Computed values

crystal, space group, case, experiment, theory, remark, result
KAg3Mn(CN)6, P312, -, -, DFT (r2SCAN), -, calculated energy band gap 1.97 eV
SrLa23Al72, P-6m2, -, -, DFT (r2SCAN), -, formation enthalpy -0.47 eV per atom
Ba2CuO3, Immm, -, -, r2SCAN+rVV10, -, incompressibility 96 GPa
FeTaTe2, P2_1/c, -, -, r2SCAN+rVV10, -, energy barrier for interlayer sliding 4.34 meV Å⁻²; interlayer slip barrier (harder-to-shear interface if there are two) 4.34 meV Å⁻²
Y3C2, P-3m1, -, -, optB86b-vdW, -, energy barrier for interlayer sliding 4.54 meV Å⁻²; interlayer slip barrier (harder-to-shear interface if there are two) 4.54 meV Å⁻²
SrPtGe2, Immm, -, -, DFT (r2SCAN), -, magnetic moment per atom 0.00 μB/atom
Ba3SiO5, I4/mcm, -, -, DFT (r2SCAN), -, magnetic moment per atom 0.00 μB/atom
CuHg2AlS4, I-4, -, -, DFT (r2SCAN), -, electron effective mass for density of states calculations 0.12 m0; hole density-of-states effective mass 2.27 m0; smallest splitting between the lowest and next conduction bands near the conduction band minimum 1.67 eV; electron effective mass in the lightest direction 0.12 m0; maximum directional electron effective mass 0.15 m0; energy of the lowest opposite-spin conduction state above the conduction band minimum 0.00 eV
MnRu16Si15, Fm-3m, -, -, DFT (r2SCAN), the magnetic order is undecided, magnetic moment per atom 0.14 μB/atom
NbSi, Cmcm, -, -, DFT (r2SCAN), -, modulus of rigidity 107 GPa; tensile modulus 272 GPa
Nb3Sb2Te5, Pm-3m, -, -, r2SCANh, -, calculated Eg^dir 1.05 eV; calculated E_gap with SO coupling 0.96 eV; density 8.02 g/cm^3; E_compound − E_competing phases -8 meV atom⁻¹
MgRuP, Pnma, -, -, DFT (r2SCAN), -, formation enthalpy -0.69 eV per atom
La3Ir2O10, C2/m, -, -, DFT (r2SCAN), -, density 8.08 g/cm^3; atomisation energy per atom 5.95 eV per atom
HgCN5H2, P2_1/c, -, -, hybrid DFT (HSE06), -, calculated Eg^dir 4.63 eV; calculated E_gap with SO coupling 4.47 eV
V3W2Mo, P-3m1, -, -, DFT (r2SCAN), -, magnetic moment per atom 0.00 μB/atom
Cu2ZnSiSe2S2, Pmn21, (120) surface, -, DFT (r2SCAN), -, γ_surf 0.28 J m⁻²
Hf6PtC4, Cmcm, -, -, DFT (r2SCAN), -, mean atomic volume 14.6 Å3/atom
In3VO7, Cmcm, -, -, DD-r2SCANH with spin-orbit coupling, -, energy by which the lowest direct gap exceeds the band gap with the DD-r2SCANH functional 0.13 eV
Li7Ba2NiN4, Imm2, -, -, "a learned potential, on slabs that it relaxed and DFT didn't", -, "mean surface energy γ of the equilibrium morphology (slabs relaxed by ML force field, not by DFT) 0.77 J m⁻²; area fraction of the dominant facet family in the Wulff shape (MLIP-relaxed slabs, no DFT relaxation) 26 %; Wulff shape flatness (MLIP-relaxed slabs, no DFT relaxation) 1.579; elongation of the Wulff construction from slabs optimized with a machine learning interatomic potential but not with DFT 1.12; Wulff shape sphericity (MLIP-relaxed slabs, no DFT relaxation) 0.90"
YZr4N5, R-3m, -, -, DFT (r2SCAN), -, modulus of rigidity 156 GPa; tensile modulus 385 GPa
Rb2AgVSe4, Fddd, -, -, DD-RSH-CAM with spin-orbit coupling, -, calculated energy band gap 2.68 eV
Zn2SnS4, I-42m, -, -, DFT (r2SCAN), -, incompressibility 42 GPa
InSiTe3, P-31m, -, -, "the study of doping limits (r2SCAN+rVV10, against HSE06's band edges)", -, CBM energy minus n-type Fermi-level pinning energy -0.42 eV; E_pin(p-type) − E_VBM -0.06 eV
AgHg2InS4, Cm, -, -, hybrid DFT (HSE06), -, calculated Eg^dir 0.69 eV; calculated E_gap with SO coupling 0.68 eV
Hf6IrN4, Cmcm, (130) slab, -, DFT (r2SCAN), -, workfunction 3.45 eV
VIn31P32, P-43m, -, -, r2SCAN+rVV10, -, incompressibility 71 GPa
MgAu2F8, P2_1/c, -, -, DFT (r2SCAN), -, magnetic moment per atom 0.00 μB/atom
rock-salt MnO, -, -, "formation enthalpy = -385 kJ/mol, or -2 eV/atom (cubic, 298 K)", r2SCAN+U+rVV10, -, formation enthalpy -1.98 eV per atom
Hf2MoC3, P-3m1, dilute limit of Ga doping, -, DFT (r2SCAN), -, solution enthalpy ΔH_sol of gallium 2.31 eV; Ga dissolution enthalpy under solute-saturated conditions 2.60 eV; volume change per Ga solute atom 12.9 Å^3
Y6Pd2Zn, Immm, -, -, DFT (PBEsol), -, modulus of rigidity 23 GPa; tensile modulus 62 GPa
In4SeS5, P3m1, -, -, r2SCAN+rVV10, -, mean atomic volume 24.6 Å3/atom
Zn3TeSe2, Cc, -, -, DFT (r2SCAN), -, calculated energy band gap 1.69 eV